DFT results

N12-SX gives rhombohedral Hf1 Ni1 [R-3m] a calculated band-gap energy of 0.00 eV.
HSE06@PBE gives ZrSiC2 [P3m1] a calculated band-gap energy of 0.92 eV.